Calculated properties

Formula & Symmetry & Functional & Remark & Total magnetic moment per atom [Bohr magnetons per atom] \\
\hline
tetragonal NbYO$_{4}$ & I4$_{1}$/a & HSE06 hybrid DFT & - & 0.0 \\
BiPtSe & P3m1 & r2SCAN+rVV10 & - & 0.0 \\
ZrCs$_{2}$F$_{6}$ & P$\bar{3}$m1 & r2SCAN meta-GGA & - & 0.0 \\
Ge2As2Se3S2 & P-3m1 & vdW-DF-cx & - & 0.0 \\
AlMo$_{2}$Si$_{3}$ & P4mm & r2SCAN meta-GGA & - & 0.0 \\
BeCO3 & C2221 & r2SCAN meta-GGA & - & 0.0 \\
orthorhombic NaPb2NdS4 & Cmmm, orthorhombic & r2SCAN+rVV10 & 4f moments left out & 0.0 \\
La$_{2}$BaO$_{4}$ & Pnma & r2SCAN meta-GGA & - & 0.0 \\
ZrCaSe$_{2}$ & R$\bar{3}$m & r2SCAN meta-GGA & - & 0.0 \\
Li$_{2}$GeSiO$_{5}$ & Cm & r2SCAN+rVV10 & - & 0.0 \\
HgTl$_{2}$Br$_{4}$ & Pbam & r2SCAN+rVV10 & - & 0.0 \\
V$_{3}$B$_{4}$ & Immm & r2SCAN meta-GGA & - & 0.0 \\
SnCo$_{3}$Ge$_{2}$ & P6/mmm & r2SCAN meta-GGA & - & 0.0 \\
ThU$_{6}$O$_{44}$S$_{8}$ & Fm$\bar{3}$ & r2SCAN meta-GGA & - & 0.0 \\
RbSbF$_{6}$ & R$\bar{3}$ & r2SCAN meta-GGA & - & 0.0 \\
ZnBaNa$_{2}$ & P4mm & r2SCAN meta-GGA & - & 0.0 \\
Ir$_{5}$Mg$_{3}$B$_{2}$ & P4/mbm & r2SCAN meta-GGA & - & 0.0 \\
Y3Rh & Pnma & r2SCAN meta-GGA & - & 0.1 \\
ULa$_{6}$O$_{12}$ & R$\bar{3}$ & r2SCAN meta-GGA & - & 0.0 \\
Hg$_{3}$SbF$_{6}$ & P$\bar{3}$1m & r2SCAN+rVV10 & - & 0.0 \\
Be$_{2}$AuW$_{2}$ & P4/mbm & r2SCAN meta-GGA & - & 0.0 \\
NbYB$_{4}$ & Immm & r2SCAN meta-GGA & - & 0.0 \\
Y3Pd9B2 & P4/mmm & r2SCAN meta-GGA & - & 0.0 \\
CaNaAs & P4/nmm & r2SCAN meta-GGA & - & 0.0 \\